Computed values

rev-vdW-DF2//r2SCAN+rVV10 predicts that the etch step Br2(g) → Br (on a further Ge and a further Ge) + Br (on a further H), with the surface's Ge-Ge and Ge-H parted, which frees HBr (the first reaction of Br2 near the Ge-Ge back bond of (*Ge)(*GeH)2GeH) on hydrogen-terminated germanium (110) with one Ge-H bond per top-layer atom (lateral cell size: 1.36 nm²) (remark: r2SCAN+rVV10 missed its lab check on barriers; another bond may react more easily) has an intrinsic activation barrier (referenced to the adsorbed reactants) of 0.54 eV, a TS energy relative to isolated reactants of 0.11 eV and a ΔE‡_rev of 0.70 eV.
rev-vdW-DF2//r2SCAN+rVV10 gives the ligand transfer F* + AlCl3 → Cl* + AlFCl2, which hands Cl to a top Si atom (originally bonded to 3 O and 1 F) on amorphous SiO₂ with 4.1 F/nm² (in-plane supercell area: 1.45 nm2) (remark: r2SCAN+rVV10 missed its lab check on barriers; a higher saddle may lie on the way; one patch of a glass that a learned potential made; the surface is metastable, as it has a lower form) a ΔE‡ relative to the adsorbed state of 0.99 eV, a transition state energy with respect to the separated reactants of 0.28 eV, an activation energy of the reverse reaction, measured from the adsorbed products of 0.78 eV and an overall activation energy with desorption included, taken as the largest climb from any state to a later one of 0.99 eV.